{"formula": "In2GaAl2As5", "sg": "No. 5", "case": "(100)-oriented surface, 13.9 Å film", "xc": "HSE06", "calculated bandgap [eV]": 1.63}
{"formula": "MgCd2SSe2", "sg": "No. 71", "case": "(100)-oriented surface, 7.8 Å film", "xc": "TPSS", "calculated bandgap [eV]": 0.64}
{"formula": "HgAsP", "sg": "No. 160", "case": "(11-20)-oriented surface, 20.3 Å film", "xc": "mTASK", "remark": "doubtful: the cells may differ in a second way, such as a distortion that only some of them made, so their differences needn't come from the stated change", "calculated bandgap [eV]": 0.00}
{"formula": "CaPt2", "sg": "No. 194", "case": "(10-10)-oriented surface, 13.9 Å film", "xc": "HSE06", "calculated bandgap [eV]": 0.00}